DFT results

Sr3AlAs3 [#64]
functional: r²SCAN + spin-orbit coupling
remark: The undoped crystal's own electrons and holes change the coefficient by 10 μV/K or more up to 10¹⁸ per cm³ at 900 K, and the second set's often at heavier doping and lower temperature too. Those values hang on the gap, and on giving electrons and holes the same relaxation time. r2SCAN usually makes a gap too narrow. HSE06 gives these bands a gap of 1.52 eV
undoped carriers of each sign (600 K): 3.8e+14 per cm³
undoped carriers of each sign (900 K): 5.2e+16 per cm³

GaAl2Te3 [#12]
functional: HSE06 + spin-orbit coupling
undoped carriers of each sign (900 K): 8.5e+14 per cm³

CaYBiSe4 [P2/m]
functional: HSE06 + spin-orbit coupling
undoped carriers of each sign (900 K): 4e+15 per cm³

cubic perovskite CsPbCl3
functional: r²SCAN + spin-orbit coupling
undoped carriers of each sign (600 K): 2e+14 per cm³
undoped carriers of each sign (900 K): 1.3e+16 per cm³

Bi2Cu2O2SeS [#99]
functional: r²SCAN + spin-orbit coupling
remark: The undoped crystal's own electrons and holes change the coefficient by 10 μV/K or more up to 10¹⁸ per cm³ at 300 K, up to 10¹⁹ at 600 K and up to 10²⁰ at 900 K, and the second set's often at heavier doping and lower temperature too. Those values, of which some even have their sign reversed, hang on the gap, and on giving electrons and holes the same relaxation time. r2SCAN usually makes a gap too narrow. HSE06 gives these bands a gap of 0.82 eV
undoped carriers of each sign (300 K): 4.5e+16 per cm³
undoped carriers of each sign (600 K): 3.7e+18 per cm³
undoped carriers of each sign (900 K): 2.3e+19 per cm³

ThSe2 [Pnma]
functional: HSE06 + spin-orbit coupling
undoped carriers of each sign (600 K): 1.7e+15 per cm³
undoped carriers of each sign (900 K): 1e+17 per cm³

pirquitasite (Ag2ZnSnS4) [#82]
functional: HSE06 + spin-orbit coupling
undoped carriers of each sign (900 K): 1.5e+15 per cm³

monoclinic MoTe2
functional: HSE06 + spin-orbit coupling
undoped carriers of each sign (300 K): 4.4e+19 per cm³
undoped carriers of each sign (600 K): 1.2e+20 per cm³
undoped carriers of each sign (900 K): 2.1e+20 per cm³

Zr2Pd2AlBi [#122]
functional: r²SCAN + spin-orbit coupling
remark: The undoped crystal's own electrons and holes change the coefficient by 10 μV/K or more up to 10¹⁹ per cm³ at 600 K and up to 10²⁰ at 900 K, and the second set's often at heavier doping and lower temperature too. Those values, of which some even have their sign reversed, hang on the gap, and on giving electrons and holes the same relaxation time. HSE06 gives these bands a gap of 0.68 eV
undoped carriers of each sign (300 K): 7.7e+14 per cm³
undoped carriers of each sign (600 K): 7.7e+17 per cm³
undoped carriers of each sign (900 K): 1.1e+19 per cm³

NaCl-type HoP
functional: hybrid DFT (HSE06)
undoped carriers of each sign (300 K): 2.4e+20 per cm³
undoped carriers of each sign (600 K): 2.5e+20 per cm³
undoped carriers of each sign (900 K): 2.7e+20 per cm³

Sr2CaBi2 [#164]
functional: HSE06 + spin-orbit coupling
undoped carriers of each sign (300 K): 3.4e+15 per cm³
undoped carriers of each sign (600 K): 3e+17 per cm³
undoped carriers of each sign (900 K): 2e+18 per cm³

CuScHfS4 [Imma]
functional: r²SCAN + spin-orbit coupling
remark: The undoped crystal's own electrons and holes change the coefficient by 10 μV/K or more up to 10¹⁸ per cm³ at 300 K, up to 10¹⁹ at 600 K and up to 10²⁰ at 900 K, and the second set's often at heavier doping and lower temperature too. Those values, of which some even have their sign reversed, hang on the gap, and on giving electrons and holes the same relaxation time. r2SCAN usually makes a gap too narrow. HSE06 gives these bands a gap of 0.89 eV
undoped carriers of each sign (300 K): 2e+17 per cm³
undoped carriers of each sign (600 K): 4.4e+18 per cm³
undoped carriers of each sign (900 K): 1.7e+19 per cm³